DFT results

* mono-F-terminated Si(100)-(2×1) (one F bonded to each dimer atom), etch step (*Si)GeF3 + HF(g) → *SiH + GeF4(g) (HF breaking the last Ge-Si back bond; once the site has reacted with 2 F2; Ge in place of the reacting Si atom), simulation cell with a 1.18 nm² cross-section parallel to the surface: transition-state theory on ωB97M-V//r²SCAN+rVV10 (remark: r2SCAN+rVV10 missed its lab check on barriers) log10 of the reaction rate per free site (s⁻¹) from the gas at 1 Torr and 25 °C -29.7, log10 of the reaction rate per free site (s⁻¹) from the gas at 1 Torr and 250 °C -15.8, log10 of the reaction rate per free site (s⁻¹) from the gas at 1 Torr and 600 °C -8.3, log10 k_ads→TS (s⁻¹) at 25 °C, adsorbed state as reactant -25.3, log10 k_ads→TS (s⁻¹) at 250 °C, adsorbed state as reactant -9.0, log10 k_ads→TS (s⁻¹) at 600 °C, adsorbed state as reactant -0.4